{"compound": "hexagonal TaWTe4", "space_group": "P-6m2", "method": "r2SCAN+rVV10", "density of states within about 0.2 eV of the Fermi level [states/eV per atom]": 0.490}
{"compound": "hexagonal TlTaSe4", "space_group": "P-6m2", "method": "r2SCAN+D3(BJ)", "density of states within about 0.2 eV of the Fermi level [states/eV per atom]": 0.804}
{"compound": "FeCo2NiB4", "space_group": "Pm", "system": "-1.5% biaxial strain in the (100) plane", "method": "PBE", "density of states within about 0.2 eV of the Fermi level [states/eV per atom]": 0.297, "spin polarisation near the Fermi level [%]": -25.72, "largest spin moment on one atom [μB]": 0.373, "energy relative to the unstrained cell [meV/atom]": 5.349, "mean in-plane stress, positive in tension [GPa]": -7.410}
{"compound": "Cr3Mn3Bi2", "space_group": "P-6m2", "method": "PBE", "density of states within about 0.2 eV of the Fermi level [states/eV per atom]": 0.888, "spin polarisation near the Fermi level [%]": 19.68, "largest spin moment on one atom [μB]": 2.247}
{"compound": "rhombohedral copper gallium oxide (CuGaO2)", "space_group": "R3m", "system": "+1.2% isotropic strain within the (10-10) plane", "method": "LDA", "density of states within about 0.2 eV of the Fermi level [states/eV per atom]": 0.340, "mean Fermi velocity [10⁵ m/s]": 1.756, "energy relative to the unstrained cell [meV/atom]": 1.104, "mean in-plane stress, positive in tension [GPa]": 1.537}
{"compound": "rhombohedral ordered Hf0.8Zr0.2C", "space_group": "R-3m", "system": "-2.25% (0001) biaxial strain, out-of-plane dimension fixed", "method": "PBE", "density of states within about 0.2 eV of the Fermi level [states/eV per atom]": 0.140}
{"compound": "orthorhombic FeCoPd2", "space_group": "Pmmm", "method": "r²SCAN", "density of states within about 0.2 eV of the Fermi level [states/eV per atom]": 0.669, "mean Fermi velocity [10⁵ m/s]": 4.113, "spin polarisation near the Fermi level [%]": -60.95, "largest spin moment on one atom [μB]": 3.218}
{"compound": "hexagonal dichromium nitride", "system": "+1.5% isotropic strain within the (0001) plane", "method": "PW91", "density of states within about 0.2 eV of the Fermi level [states/eV per atom]": 1.010}